{"formula": "Nb20Co3Pt6Al", "sg": "Pm", "xc": "r²SCAN", "K_0 [GPa]": 207}
{"formula": "CrO3", "sg": "Ama2", "xc": "r²SCAN+rVV10", "K_0 [GPa]": 23}
{"formula": "Co4Sc3Cr2V3O16", "sg": "P1", "xc": "r²SCAN", "K_0 [GPa]": 181}
{"formula": "PbO2", "sg": "Pbca", "xc": "r²SCAN", "K_0 [GPa]": 143, "measured": "PbO2 (III): bulk modulus 223 GPa"}
{"formula": "Sr2ZnGe2O7 melilite", "xc": "r²SCAN", "K_0 [GPa]": 86}
{"formula": "KZr2O2N", "sg": "P-3m1", "xc": "GGA-PBEsol", "K_0 [GPa]": 145}
{"formula": "CsLaZnTe3", "sg": "Cmcm", "xc": "r²SCAN", "K_0 [GPa]": 18}
{"formula": "Zr3InC2Sb", "sg": "R3m", "xc": "r²SCAN", "K_0 [GPa]": 125}